Computed values

| Compound | System | Method | Remark | Segregation energy at the most favourable site relative to the corresponding bulk RuAl site, negative if bound [eV] |
|---|---|---|---|---|
| Ni substituting for Ru at the Σ9 (221)[1-10] symmetric tilt grain boundary in CsCl-type RuAl | 1.25 solute atoms per nm² | PBEsol | not checked against measurements; the solute's site lies off the boundary plane | -0.04 |